{"formula": "La3Y4Te8", "sg": "C2/m", "xc": "r²SCAN+rVV10", "Te 5p orbital occupancy per atom": 4.5, "normalized first moment of the occupied Te 5p projected density of states about EF [eV]": -3.97}
{"formula": "triclinic K2NF7", "sg": "No. 2", "xc": "r²SCAN", "mh* at 18° from [10−1] [m_e]": 12, "effective mass of holes at 18° to the c-axis [m_e]": 19}
{"formula": "monoclinic SrMg", "sg": "No. 12", "xc": "r²SCAN", "bandwidth of hyperbolic dispersion [eV]": 0.00, "avg. Im ε_inter for λ from 800 to 2500 nm": 32}
{"formula": "orthorhombic BaCaAuSi3", "sg": "No. 69", "xc": "r²SCAN", "average net Bader charge per Ba atom [e]": 1.26, "average net Bader charge per Ca atom [e]": 1.43, "average net Bader charge per Au atom [e]": -1.23, "average net Bader charge per Si atom [e]": -0.49}
{"formula": "hexagonal CsAl3(Se2O5)3(SeO3)2", "sg": "No. 190", "xc": "r²SCAN shifted to the HSE06 gap", "long-wavelength refractive index": 1.80, "high-frequency dielectric constant": 3.23, "real part of the complex refractive index at 589 nm": 1.83, "static electronic birefringence": 0.025, "double refraction for 589 nm light": 0.026, "Abbe's number": 38}
{"formula": "orthorhombic PrIn2Cl5", "sg": "No. 62", "xc": "r²SCAN+rVV10", "bulk modulus B [GPa]": 24}
{"formula": "orthorhombic Sc2Si3", "sg": "No. 43", "xc": "r²SCAN", "average net Bader charge per Sc atom [e]": 1.44, "average net Bader charge per Si atom [e]": -0.96}
{"formula": "monoclinic C13H13NO3", "sg": "No. 4", "xc": "HSE06", "calculated VBM–CBM gap [eV]": 4.18}